{"compound": "Pt4Ag", "space_group": "Immm", "method": "DFT-r2SCAN", "platinum 5d occupation number per atom": 9.0, "occupied Pt 5d band centre relative to E_F [eV]": -3.12, "silver 4d occupation number per atom": 9.8, "occupied Ag 4d band centre relative to E_F [eV]": -4.43}
{"compound": "Lu5Ir2", "space_group": "C2/c", "method": "DFT-r2SCAN", "lutetium 5d occupation number per atom": 2.0, "occupied Lu 5d band centre relative to E_F [eV]": -2.29, "lutetium 4f occupation number per atom": 14, "occupied Lu 4f band centre relative to E_F [eV]": -5.03, "iridium 5d occupation number per atom": 8.1, "occupied Ir 5d band centre relative to E_F [eV]": -3.02}
{"compound": "Zr2RhAl", "space_group": "Amm2", "method": "DFT-r2SCAN", "zirconium 4d occupation number per atom": 3.0, "occupied Zr 4d band centre relative to E_F [eV]": -2.06, "rhodium 4d occupation number per atom": 8.3, "occupied Rh 4d band centre relative to E_F [eV]": -3.03, "aluminum 3p occupation number per atom": 2.3, "occupied Al 3p band centre relative to E_F [eV]": -2.44}
{"compound": "WNi8Pt3", "space_group": "Pm", "method": "DFT-r2SCAN", "tungsten 5d occupation number per atom": 5.0, "occupied W 5d band centre relative to E_F [eV]": -3.59, "nickel 3d occupation number per atom": 8.8, "occupied Ni 3d band centre relative to E_F [eV]": -2.11, "platinum 5d occupation number per atom": 9.0, "occupied Pt 5d band centre relative to E_F [eV]": -4.11}
{"compound": "La3Cu4P4", "space_group": "Immm", "method": "DFT-r2SCAN", "lanthanum 5d occupation number per atom": 2.4, "occupied La 5d band centre relative to E_F [eV]": -2.98, "lanthanum 4f occupation number per atom": 0.2, "occupied La 4f band centre relative to E_F [eV]": -2.51, "copper 3d occupation number per atom": 9.7, "occupied Cu 3d band centre relative to E_F [eV]": -3.83}
{"compound": "Na2ReF7", "space_group": "C2/c", "method": "DFT-r2SCAN", "rhenium 5d occupation number per atom": 4.0, "centre of gravity of the occupied Re 5d states with respect to the top of the valence band [eV]": -4.91, "fluorine 2p occupation number per atom": 5.6, "centre of gravity of the occupied F 2p states with respect to the top of the valence band [eV]": -4.78}
{"compound": "KCdRuCl6", "space_group": "P312", "method": "r2SCAN+rVV10", "potassium 3p occupation number per atom": 6.0, "centre of gravity of the occupied K 3p states with respect to the top of the valence band [eV]": -12.80, "cadmium 4d occupation number per atom": 10, "centre of gravity of the occupied Cd 4d states with respect to the top of the valence band [eV]": -7.97, "ruthenium 4d occupation number per atom": 6.5, "centre of gravity of the occupied Ru 4d states with respect to the top of the valence band [eV]": -2.31}
{"compound": "Pb2AcAgS4", "space_group": "Cmcm", "method": "r2SCAN+rVV10", "actinium 5f occupation number per atom": 0.4, "centre of gravity of the occupied Ac 5f states with respect to the top of the valence band [eV]": -2.39, "sulfur 3p occupation number per atom": 4.7, "centre of gravity of the occupied S 3p states with respect to the top of the valence band [eV]": -2.50}
{"compound": "Sc6P2Se3S", "space_group": "C2/m", "method": "DFT-r2SCAN", "scandium 3d occupation number per atom": 1.9, "occupied Sc 3d band centre relative to E_F [eV]": -3.35, "phosphorus 3p occupation number per atom": 4.1, "occupied P 3p band centre relative to E_F [eV]": -3.71, "selenium 4p occupation number per atom": 4.8, "occupied Se 4p band centre relative to E_F [eV]": -4.74}
{"compound": "Ca2Au5Ga4", "space_group": "Fmmm", "method": "DFT-r2SCAN", "gold 5d occupation number per atom": 9.6, "occupied Au 5d band centre relative to E_F [eV]": -5.16, "gallium 4s occupation number per atom": 1.4, "occupied Ga 4s band centre relative to E_F [eV]": -6.73, "gallium 4p occupation number per atom": 2.6, "occupied Ga 4p band centre relative to E_F [eV]": -3.48}
{"compound": "Rb3Tl3PbCl8", "space_group": "R-3m", "method": "r2SCAN+rVV10", "rubidium 4p occupation number per atom": 6.0, "centre of gravity of the occupied Rb 4p states with respect to the top of the valence band [eV]": -9.05, "thallium 6s occupation number per atom": 1.9, "centre of gravity of the occupied Tl 6s states with respect to the top of the valence band [eV]": -2.84, "thallium 6p occupation number per atom": 0.7, "lead 6s occupation number per atom": 2.0}
{"compound": "Dy2Ti3Si4", "space_group": "P41212", "method": "DFT-r2SCAN", "dysprosium 5d occupation number per atom": 2.4, "occupied Dy 5d band centre relative to E_F [eV]": -2.44, "titanium 3d occupation number per atom": 2.9, "occupied Ti 3d band centre relative to E_F [eV]": -1.47, "silicon 3p occupation number per atom": 3.1, "occupied Si 3p band centre relative to E_F [eV]": -2.73}
{"compound": "LaScAu4In2", "space_group": "R-3m", "method": "DFT-r2SCAN", "lanthanum 5d occupation number per atom": 2.3, "occupied La 5d band centre relative to E_F [eV]": -2.60, "lanthanum 4f occupation number per atom": 0.2, "occupied La 4f band centre relative to E_F [eV]": -2.33, "scandium 3d occupation number per atom": 1.9, "occupied Sc 3d band centre relative to E_F [eV]": -2.72}
{"compound": "Au6GaGe", "space_group": "P-1", "method": "DFT-r2SCAN", "gold 5d occupation number per atom": 9.7, "occupied Au 5d band centre relative to E_F [eV]": -4.65, "gallium 4s occupation number per atom": 1.5, "occupied Ga 4s band centre relative to E_F [eV]": -6.51, "gallium 4p occupation number per atom": 2.3, "occupied Ga 4p band centre relative to E_F [eV]": -4.23}
{"compound": "dhcp Gd", "method": "DFT-r2SCAN", "gadolinium 5d occupation number per atom": 2.1, "occupied Gd 5d band centre relative to E_F [eV]": -1.20, "gadolinium 4f occupation number per atom": 7.0, "occupied Gd 4f band centre relative to E_F [eV]": -5.79}
{"compound": "Sc3RhAl3Si2", "space_group": "P-62m", "method": "DFT-r2SCAN", "scandium 3d occupation number per atom": 1.9, "occupied Sc 3d band centre relative to E_F [eV]": -2.35, "rhodium 4d occupation number per atom": 8.5, "occupied Rh 4d band centre relative to E_F [eV]": -3.22, "aluminum 3p occupation number per atom": 2.3, "occupied Al 3p band centre relative to E_F [eV]": -3.89}
{"compound": "Ba2NiGa7", "space_group": "P-4m2", "method": "DFT-r2SCAN", "gallium 4p occupation number per atom": 2.3, "occupied Ga 4p band centre relative to E_F [eV]": -3.09}
{"compound": "Nb2RhIrSn2", "space_group": "Pm", "method": "DFT-r2SCAN", "niobium 4d occupation number per atom": 4.1, "centre of gravity of the occupied Nb 4d states with respect to the top of the valence band [eV]": -1.99, "rhodium 4d occupation number per atom": 8.3, "centre of gravity of the occupied Rh 4d states with respect to the top of the valence band [eV]": -2.82, "iridium 5d occupation number per atom": 8.0, "centre of gravity of the occupied Ir 5d states with respect to the top of the valence band [eV]": -3.02}
{"compound": "La7NiPt4", "space_group": "Cm", "method": "DFT-r2SCAN", "platinum 5d occupation number per atom": 8.9, "occupied Pt 5d band centre relative to E_F [eV]": -3.70}
{"compound": "BaLaGaO4", "space_group": "P212121", "method": "DFT-r2SCAN", "barium 5p occupation number per atom": 5.9, "centre of gravity of the occupied Ba 5p states with respect to the top of the valence band [eV]": -10.58, "lanthanum 5d occupation number per atom": 1.2, "centre of gravity of the occupied La 5d states with respect to the top of the valence band [eV]": -2.02, "lanthanum 4f occupation number per atom": 0.2, "centre of gravity of the occupied La 4f states with respect to the top of the valence band [eV]": -1.16}
{"compound": "Ag3Au4Al2", "space_group": "C2/m", "method": "DFT-r2SCAN", "silver 4d occupation number per atom": 9.8, "occupied Ag 4d band centre relative to E_F [eV]": -4.97, "gold 5d occupation number per atom": 9.7, "occupied Au 5d band centre relative to E_F [eV]": -5.00, "aluminum 3p occupation number per atom": 2.6, "occupied Al 3p band centre relative to E_F [eV]": -4.03}
{"compound": "MgInGa", "space_group": "P-62m", "method": "DFT-r2SCAN", "gallium 4p occupation number per atom": 2.7, "occupied Ga 4p band centre relative to E_F [eV]": -2.78}
{"compound": "Ag4Se2S", "space_group": "C2/m", "method": "DFT-r2SCAN", "silver 4d occupation number per atom": 9.8, "occupied Ag 4d band centre relative to E_F [eV]": -4.10, "selenium 4p occupation number per atom": 4.5, "occupied Se 4p band centre relative to E_F [eV]": -3.69, "sulfur 3p occupation number per atom": 5.0, "occupied S 3p band centre relative to E_F [eV]": -3.34}
{"compound": "MnFeRh4Ga2", "space_group": "P4/mmm", "method": "DFT-r2SCAN", "manganese 3d occupation number per atom": 5.5, "occupied Mn 3d band centre relative to E_F [eV]": -2.69, "iron 3d occupation number per atom": 6.4, "occupied Fe 3d band centre relative to E_F [eV]": -3.94, "rhodium 4d occupation number per atom": 8.4, "occupied Rh 4d band centre relative to E_F [eV]": -2.86}
{"compound": "NaEuTl2", "space_group": "Fm-3m", "method": "DFT-r2SCAN", "thallium 6p occupation number per atom": 1.9, "occupied Tl 6p band centre relative to E_F [eV]": -1.24}
{"compound": "ScHf2Sn", "space_group": "Cmcm", "method": "DFT-r2SCAN", "scandium 3d occupation number per atom": 1.7, "occupied Sc 3d band centre relative to E_F [eV]": -1.62, "hafnium 5d occupation number per atom": 3.1, "occupied Hf 5d band centre relative to E_F [eV]": -1.69, "tin 5s occupation number per atom": 1.4, "occupied Sn 5s band centre relative to E_F [eV]": -7.73}
{"compound": "Mn3Te8", "space_group": "R-3", "method": "r2SCAN+rVV10", "manganese 3d occupation number per atom": 5.4, "occupied Mn 3d band centre relative to E_F [eV]": -3.63, "tellurium 5s occupation number per atom": 1.9, "occupied Te 5s band centre relative to E_F [eV]": -11.42, "tellurium 5p occupation number per atom": 4.4, "occupied Te 5p band centre relative to E_F [eV]": -3.05}
{"compound": "YNiGa4", "space_group": "Cmcm", "method": "DFT-r2SCAN", "gallium 4p occupation number per atom": 2.1, "occupied Ga 4p band centre relative to E_F [eV]": -3.77}
{"compound": "Nb3Mn7FeIn", "space_group": "P3m1", "method": "DFT-r2SCAN", "niobium 4d occupation number per atom": 4.4, "occupied Nb 4d band centre relative to E_F [eV]": -2.20, "manganese 3d occupation number per atom": 5.7, "occupied Mn 3d band centre relative to E_F [eV]": -2.53, "iron 3d occupation number per atom": 6.8, "occupied Fe 3d band centre relative to E_F [eV]": -2.11}
{"compound": "C10H12Cu2N10O2", "space_group": "P21/c", "method": "r2SCAN+rVV10", "nitrogen 2p occupation number per atom": 3.8, "centre of gravity of the occupied N 2p states with respect to the top of the valence band [eV]": -4.50, "hydrogen 1s occupation number per atom": 0.6, "centre of gravity of the occupied H 1s states with respect to the top of the valence band [eV]": -6.06}
{"compound": "AgAlS2", "space_group": "P3m1", "method": "DFT-r2SCAN", "silver 4d occupation number per atom": 9.8, "centre of gravity of the occupied Ag 4d states with respect to the top of the valence band [eV]": -3.01, "aluminum 3p occupation number per atom": 1.7, "sulfur 3p occupation number per atom": 4.8, "centre of gravity of the occupied S 3p states with respect to the top of the valence band [eV]": -2.77}
{"compound": "Ta2Co3", "space_group": "Fdd2", "method": "DFT-r2SCAN", "tantalum 5d occupation number per atom": 4.0, "occupied Ta 5d band centre relative to E_F [eV]": -2.84, "cobalt 3d occupation number per atom": 7.9, "occupied Co 3d band centre relative to E_F [eV]": -2.07}